compound & symmetry & theory & result \\
\hline
C6H34B20N2O2 & P-1 & HSE & computed minimum direct energy gap 3.96 eV; computed band gap in the presence of spin-orbit coupling 3.90 eV \\
UBrCl$_{4}$ & P$\bar{1}$, No. 2 & r2SCAN+rVV10 & computed minimum direct energy gap 1.36 eV; computed band gap in the presence of spin-orbit coupling 1.12 eV \\
Ag$_{3}$IrO$_{4}$ & P4$_{1}$22, No. 91 & HSE & computed minimum direct energy gap 1.03 eV \\
Li3PdGa3O8 & R-3m & r²SCAN & computed minimum direct energy gap 2.79 eV \\
Cs$_{3}$Ru$_{2}$OCl$_{10}$ & I4/mmm, No. 139 & HSE & computed minimum direct energy gap 1.48 eV \\
Tl$_{3}$Co$_{2}$F$_{7}$ & C2, No. 5 & HSE & computed minimum direct energy gap 4.30 eV; computed band gap in the presence of spin-orbit coupling 4.14 eV \\
Li$_{2}$Mn(CO$_{3}$)(PO$_{4}$) & P2$_{1}$/m, No. 11 & HSE & computed minimum direct energy gap 2.94 eV \\
MgRu$_{2}$O$_{8}$ & P1, No. 1 & HSE & computed minimum direct energy gap 0.63 eV \\